| Crystal | Symmetry | System | Theory | Remark | Result |
|---|---|---|---|---|---|
| CsNa2SbSe4 | I-42m | - | PBEsol | - | hole eff. mass (directional harmonic avg.) 1.854 m_0; G_VRH 7.10 GPa; E_VRH 18.82 GPa; c11 37.51 GPa; c12 18.02 GPa; c13 10.56 GPa |
| Sr₂CdSb₂ | #36 | - | r2SCAN | - | softest optical mode frequency at q = 0 (negative if unstable) 52.10 cm-1 |
| Ag3VTe4 | P-43m | - | AM05 | without LO-TO splitting | highest optical phonon frequency at Γ 258 cm-1 |
| NaInRuH₆ | #149 | - | r2SCAN | - | D_calc 4.038 g/cm3; mean nearest-neighbor separation 1.794 Å; length of lattice vector a 4.691 Å; c-axis lattice parameter 5.285 Å; mean distance between the sodium site and the 6 closest atoms 2.240 Å |
| CoIr₃Ni | #8 | - | r²SCAN+rVV10 | - | density of states within about 0.4 eV of the Fermi energy 1.043 states/eV per atom; spin polarization near the Fermi level -14.28 %; largest on-site spin moment 1.914 μ_B |
| Cd₂Zn₅S₅Te₂ | #160 | - | PET-OMat-S (machine-learned potential) | - | c44 20.05 GPa; Voigt-Reuss-Hill Poisson ratio ν_VRH 0.312; longitudinal wave speed c_L in a polycrystal 4.223 km s⁻¹; shear sound speed (polycrystalline) 2.207 km s⁻¹; elastic-constant Debye temperature T_D 253.2 K |
| B₃N₂As | #119 | at 2.5 GPa | r2SCAN | - | softest optical mode frequency at q = 0 (negative if unstable) 274.6 cm-1; lattice thermal conductivity at room temperature, averaged over x, y and z 111.7 W/m·K; 300 K lattice thermal conductivity (LTC) transverse to the c axis 133.8 W/m·K; mean phonon thermal conductivity κ_ph at room temperature, excluding phonon-isotope scattering 116.2 W/m·K |
| La₃YO | #221 | - | PBEsol | - | softest optical mode frequency at q = 0 (negative if unstable) 91.27 cm-1 |
| MgSc₃Co₂ | #123 | - | r²SCAN+rVV10 | - | density of states within about 0.4 eV of the Fermi energy 0.429 states/eV per atom; spin polarization near the Fermi level 47.43 %; largest on-site spin moment 1.274 μ_B |
| SrLaPSe | #160 | biaxially strained by +1.6% in the (0001) plane | HSE06 | - | calculated E_g^dir 1.989 eV |
| TiCuAl2 | P4mm | - | PBEsol | - | c13 106.6 GPa; c33 129.4 GPa; c44 101.2 GPa; Voigt-Reuss-Hill Poisson ratio ν_VRH 0.320; longitudinal wave speed c_L in a polycrystal 6.200 km s⁻¹; shear sound speed (polycrystalline) 3.187 km s⁻¹ |
| ScIn₃GaN₅ | #160 | - | PET-MAD-S 1.6 (machine-learned potential) | - | volume per atom 15 A^3/atom |
| PbCdSn₂Te₃Se | #47 | - | PET-MAD-S 1.6 (machine-learned potential) | - | G_VRH 22.54 GPa; E_VRH 57.59 GPa; maximum zone-centre phonon frequency ω_max of the modelled cell 119.2 cm-1; Voigt-Reuss-Hill Poisson ratio ν_VRH 0.277; longitudinal wave speed c_L in a polycrystal 3.264 km s⁻¹; shear sound speed (polycrystalline) 1.812 km s⁻¹ |
| SnVS₃Se | #156 | - | rVV10 | - | calculated VBM–CBM gap 0.0 eV |
| W₅Ru | #65 | - | HSE06 | - | calculated VBM–CBM gap 0.0 eV |
| In4Ga3AlAs8 | P-4m2 | - | AK13 | - | hole eff. mass (directional harmonic avg.) 0.169 m_0 |
| monoclinic Ba₂BiSbO₆ | - | uniaxially strained by +1% along [100] | PBEsol | - | strain energy 0.768 meV atom⁻¹; σ_uniaxial (tensile > 0) 1.578 GPa |
| PdIn | #221 | - | PBEsol | - | density of states within about 0.2 eV of the Fermi energy 0.347 states/eV per atom; Fermi-surface average of v_F 10.01 10⁵ m/s |
| Cu₅AuGa₂ | #139 | - | PBEsol | - | bulk elastic modulus 152 GPa |
| corundum vanadium(III) oxide | #167 | under biaxial strain of -3% in the (101̄0) plane, other dimensions fixed | MACE-MPA-0 (machine-learned potential) | - | strain energy 26.21 meV atom⁻¹; average in-plane stress (tensile positive) -14.31 GPa |
| NbCu₂ | #139 | - | HSE06 | - | softest optical mode frequency at q = 0 (negative if unstable) 152.7 cm-1 |
| Cd₂HgSe₃ | #115 | - | PBEsol | - | volume per atom 28 A^3/atom |
| Rb₃K₃OTe₂ | #42 | - | r²SCAN+D3(BJ)-ATM | - | hole eff. mass (directional harmonic avg.) 0.729 m_0; maximum zone-centre phonon frequency ω_max of the modelled cell 329.8 cm-1; mixing energy relative to Rb₆OTe₂ and K₆OTe₂ in the Fm3̄m structure 4.245 meV atom⁻¹ |
| silicon ditelluride | #227 | - | SCAN | - | calculated VBM–CBM gap 0.0 eV |